Calculated properties

## Pt2Si3 in P63/mmc, Rh substituting for Si (6-fold site), 16.7% Rh
HSE06 results
density of states within about 0.4 eV of the Fermi level: 0.301 states/eV per atom

## SrAg2Zn in #160
HSE06 results
density of states within about 0.4 eV of the Fermi level: 0.366 states/eV per atom

## LaPt2Ag3 in #191, neutral v_La, 36 atoms per supercell
vdW-DF-C09 results
density of states within about 0.4 eV of the Fermi level: 0.345 states/eV per atom

## Y2TaNbSi2 in #115, neutral H_i, 24 atoms per supercell
PBEsol results
density of states within about 0.4 eV of the Fermi level: 0.679 states/eV per atom

## HfCuSn in #186
r2SCAN+SOC results
density of states within about 0.4 eV of the Fermi level: 0.341 states/eV per atom

## G-phase Ti6Ni7Al16, Co_Ni (site 1 of 2), 1 of 7 replaced
r2SCAN+rVV10 results
density of states within about 0.4 eV of the Fermi level: 0.381 states/eV per atom

## V2Pd in #129, neutral N_i, 24 atoms per supercell
rev-vdW-DF2 results
density of states within about 0.4 eV of the Fermi level: 0.878 states/eV per atom

## CaRuBi2O8 in #10, neutral v_Bi, 24 atoms per supercell
HSE12+SOC results
density of states within about 0.4 eV of the Fermi level: 0.152 states/eV per atom